{"compound": "tetragonal magnesium antimonide (Mg3Sb2)", "space_group": "I-42d", "system": "temperature: 300", "method": "Boltzmann equation in r2SCAN", "BTE-calculated mean phonon thermal conductivity κph at 300 K using the r²SCAN functional [W m-1 K-1]": 4.20, "smallest eigenvalue of the κL tensor at 300 K (r2SCAN-BTE) [W m-1 K-1]": 3.80, "lattice thermal conductivity anisotropy ratio κ_max/κ_min at 300 K (BTE, r2SCAN)": 1.16, "mean ratio of phonon line width to phonon frequency at 300 K (DFT-BTE, r2SCAN) [%]": 1.39, "relative coherence contribution to the lattice thermal conductivity at 300 K (BTE, r2SCAN) [%]": 3.34, "experimental value": "Mg3Sb2 (P-3m1): thermal conductivity 1.4 W/(m K) (300 K, lattice part, p-type, approximate)"}
{"compound": "Li2Al2Ta2O9", "space_group": "P-3c1", "method": "DFT (r2SCAN)", "calculated E_gap [eV]": 4.20}
{"compound": "orthorhombic PtSnO4", "space_group": "Pnma", "method": "hybrid DFT (HSE06)", "calculated E_gap [eV]": 2.49}
{"compound": "orthorhombic ReRuOsB6(011) slab", "space_group": "Amm2", "method": "DFT (r2SCAN)", "surface energy [J m⁻²]": 3.15}
{"compound": "trigonal ordered GeSiBr0.5Cl0.5", "space_group": "P-3m1", "method": "hybrid DFT (HSE06)", "calculated direct band gap [eV]": 1.29}
{"compound": "Ta2W3Si10", "space_group": "C2/m", "system": "(17-1) surface", "method": "DFT (r2SCAN)", "surface energy [J m⁻²]": 2.14}
{"compound": "cubic lithium orthoniobate (Li3NbO4)", "space_group": "I-43m", "method": "r2SCAN+rVV10", "density ρ [g/cm^3]": 4.03, "decomposition energy (negative if stable) [meV per atom]": -39, "cohesion energy [eV atom⁻¹]": 5.54}
{"compound": "cubic Ru2HfGa", "space_group": "Fm-3m", "method": "DFT (r2SCAN)", "shear modulus μ [GPa]": 85, "Young's modulus [GPa]": 224}
{"compound": "cubic Au3NbTe4", "space_group": "P-43m", "system": "temperature: 900, bands: hse06, carriers: electrons, doping: 19", "method": "phonons at Γ and the response to a field (r2SCAN+rVV10)", "static permittivity entered in the AMSET transport calculation": 11.1, "effective polar-mode energy Epo [meV]": 11}
{"compound": "monoclinic Ag4Mn3PdO6", "space_group": "C2/m", "method": "DFT (r2SCAN)", "enthalpy of formation [eV atom⁻¹]": -1.23}
{"compound": "CuAu-ordered Ga0.5Al0.5As", "space_group": "P-4m2", "method": "hybrid DFT (HSE06)", "atomic volume [Å^3/atom]": 22.9}
{"compound": "hexagonal Ti3NbN4", "space_group": "P63/mmc", "system": "spin-orbit: if heavy", "method": "DFT (r2SCAN)", "logarithmic average phonon frequency ω_log in r2SCAN, including any spin-orbit correction [meV]": 32.7, "r2SCAN London penetration depth λL in the clean limit, including any SOC correction [nm]": 63, "coherence length ξ of the defect-free superconductor from r2SCAN, with any correction for spin-orbit interaction [nm]": 15, "r2SCAN Fermi-surface spread of the superconducting gap Δk, including any spin-orbit correction [%]": 43, "λep⟨(ħω)²⟩ in r²SCAN, including any correction for spin–orbit coupling [meV²]": 1484}
{"compound": "ZrTiN2", "space_group": "P63/mmc", "method": "hybrid DFT (HSE06)", "atomic volume [Å^3/atom]": 10.7}
{"compound": "rock-salt barium oxide", "method": "DFT (r2SCAN)", "calculated direct band gap [eV]": 2.38, "experimental value": "smallest direct gap 3.98 eV (NaCl type, single crystal, 2 K, direct gap at X point)"}
{"compound": "tetragonal Pd5GaI2", "space_group": "I4/mmm", "method": "DFT (r2SCAN)", "density ρ [g/cm^3]": 8.32, "decomposition energy (negative if stable) [meV per atom]": 11, "cohesion energy [eV atom⁻¹]": 3.58, "electronic DOS g(EF) [per eV per atom]": 0.26}
{"compound": "monoclinic Sn4SbPTe4", "space_group": "C2/m", "method": "DFT (r2SCAN)", "calculated E_gap [eV]": 0.00}
{"compound": "triclinic Cu2MoO4", "space_group": "P-1", "system": "temperature: 300", "method": "PET-MAD, anharmonic (SCPH), static frequency at 300 K, on a structure that the potential relaxed and DFT didn't", "static frequency of the lowest-lying zone-centre optic mode at 300 K by SCPH with a machine-learning interatomic potential [cm⁻¹]": 43}
{"compound": "monoclinic Sc2MoC3", "space_group": "C2/m", "method": "DFT (r2SCAN)", "density ρ [g/cm^3]": 5.35, "cohesion energy [eV atom⁻¹]": 6.58, "electronic DOS g(EF) [per eV per atom]": 0.173}
{"compound": "cubic AcAs", "space_group": "Fm-3m", "method": "hybrid DFT (HSE06)", "optical permittivity ε_opt": 12.65, "wavenumber of the lowest optical phonon at the Γ point [cm⁻¹]": 103, "maximum zone-center phonon frequency with LO-TO splitting [cm⁻¹]": 178}
{"compound": "tetragonal HgAl2SiAs4", "space_group": "I-4", "method": "r2SCAN+rVV10", "net magnetization [μB per atom]": 0.00}
{"compound": "orthorhombic Na2SrN6", "space_group": "Immm", "method": "DFT (r2SCAN)", "root-mean-square band velocity at EF [10⁵ m/s]": 3.18, "Drude plasma frequency for E ∥ a [eV]": 2.56, "plasma frequency for light polarized along b [eV]": 1.98, "c-axis plasma frequency [eV]": 3.31}
{"compound": "monoclinic BaSrBiInO6", "space_group": "P21", "system": "start: HSE06, carriers: electrons", "method": "G0W0@HSE06, with spin-orbit coupling where it matters, averaged at 300 K, over all directions", "mean G₀W₀ electron effective mass [m_e]": 0.37}
{"compound": "tetragonal Hg2SbF6", "space_group": "I4/mmm", "method": "r2SCAN+rVV10", "remark": "the magnetic order is undecided", "highest magnetic moment on any atom [μ_B]": 0.26, "μ_0M_s [T]": 0.07, "magnitude of the spin polarisation P at the Fermi energy [%]": 100, "lowest energy among non-FM spin configurations, referenced to FM [meV per magnetic atom]": 1}
{"compound": "tetragonal Na7As", "space_group": "P4/mmm", "method": "r2SCAN, from the optical spectrum", "intraband plasma energy ħω_p [eV]": 2.89}